Simulation summary

NiO (nickel oxide), sheet by DFT (LDA) (remark: doubtful) → electronic DOS in a window of about ±0.2 eV centered on the Fermi energy 0.629 states/eV per atom
orthorhombic Nb3O8Ti [Cmmm], uniaxial [010] strain of -1.5% by DFT-PBE → distance from titanium to the furthest atom in its first coordination sphere 2.043 Å, mean lateral strain ε_lat 0.334 %
TiW4Ru5 [P4/mmm], on the lattice of TiNb4Ru5 by WC → calculated band-gap energy 0.00 eV
rhombohedral Al4As3P [R3m] by PET-OMat-S+D3(BJ) (machine-learned potential) → B_0 76 GPa
CrTiCN [Cm] by DFT-PBEsol → electronic DOS in a window of about ±0.4 eV centered on the Fermi energy 0.396 states/eV per atom, maximum local spin moment 1.493 μB
Ta2TiCN2 [Cm] by vdW-DF → formation energy from the elements -1.10 eV atom⁻¹
orthorhombic Mo3S8W [Imm2], biaxially strained by +1% in the (010) plane by vdW-DF-C09 → reciprocal of the direction-averaged inverse hole effective mass 0.632 m₀
PbSnSTe [R3m], -1.2% biaxial strain in the (0001) plane by DFT-PBEsol → strain energy E_s 1.918 meV atom⁻¹, avg. in-plane stress (+ = tension) -0.886 GPa